Calculated properties

r²SCAN run on TiNbAlC in P-3m1, Hf atom occupying a Nb lattice site, 1 out of 8 finished: electronic DOS in a window of about ±0.4 eV centered on the Fermi energy = 0.326 states/eV per atom
PBEsol run on Au₅Sb in R32, Pb atom occupying a Sb lattice site, 1 out of 4 (remark: doubtful) finished: electronic DOS in a window of about ±0.4 eV centered on the Fermi energy = 0.291 states/eV per atom
rev-vdW-DF2 run on NbMoSe4 in P-6m2 finished: electronic DOS in a window of about ±0.4 eV centered on the Fermi energy = 0.405 states/eV per atom
PBE run on Cs₂BaHfS₄ in P-3m1, K atom occupying a Ba lattice site, 1 out of 4 finished: electronic DOS in a window of about ±0.4 eV centered on the Fermi energy = 0.809 states/eV per atom
LDA (VWN) run on Sc₄CuAgAl₂ in P4/mmm finished: electronic DOS in a window of about ±0.4 eV centered on the Fermi energy = 0.828 states/eV per atom
r2SCAN+D3(BJ)-ATM run on 211 MAX phase vanadium aluminum carbide, B atom occupying a C lattice site, 1 out of 8 finished: electronic DOS in a window of about ±0.4 eV centered on the Fermi energy = 0.512 states/eV per atom
PBE+D3(BJ) run on TiMoS2Se2 in P-6m2, neutral Se-on-S antisite, 24-atom cell finished: electronic DOS in a window of about ±0.4 eV centered on the Fermi energy = 0.365 states/eV per atom
r²SCAN run on Y₃TiO₆ in P-62m, P atom occupying an O lattice site (next to 2 Ti), 8.33% P-doped finished: electronic DOS in a window of about ±0.4 eV centered on the Fermi energy = 0.270 states/eV per atom, spin polarisation of the electronic states near the Fermi level = 54.02 %, net spin magnetisation per cell = 0.820 Bohr magnetons, highest spin moment of any atom = 0.332 Bohr magnetons
PW91 run on Zr₆GaTe₂ in P-62m (remark: doubtful) finished: electronic DOS in a window of about ±0.4 eV centered on the Fermi energy = 0.709 states/eV per atom
PBEsol run on HfTa₂Nb₃N₆ in Pm finished: electronic DOS in a window of about ±0.4 eV centered on the Fermi energy = 0.271 states/eV per atom
RPBE run on cubic molybdenum(VI) oxide (remark: doubtful) finished: electronic DOS in a window of about ±0.4 eV centered on the Fermi energy = 0.226 states/eV per atom
r²SCAN run on TiPt₈ in I4/mmm finished: electronic DOS in a window of about ±0.4 eV centered on the Fermi energy = 0.824 states/eV per atom
SCC-DFTB (tight binding) run on face-centered cubic silver finished: electronic DOS in a window of about ±0.4 eV centered on the Fermi energy = 0.377 states/eV per atom
TPSS run on fluorite-type titanium hydride, Mn atom occupying a Ti lattice site, 1 out of 8 finished: electronic DOS in a window of about ±0.4 eV centered on the Fermi energy = 0.416 states/eV per atom, spin polarisation of the electronic states near the Fermi level = -15.05 %, net spin magnetisation per cell = 3.298 Bohr magnetons, highest spin moment of any atom = 3.304 Bohr magnetons
PBEsol run on δ-molybdenum mononitride in P6₃mc, neutral missing N atom (site 2 of 2), supercell of 32 atoms finished: electronic DOS in a window of about ±0.4 eV centered on the Fermi energy = 0.425 states/eV per atom
LDA run on BaCaTiNbO₆ in P4mm finished: electronic DOS in a window of about ±0.4 eV centered on the Fermi energy = 0.209 states/eV per atom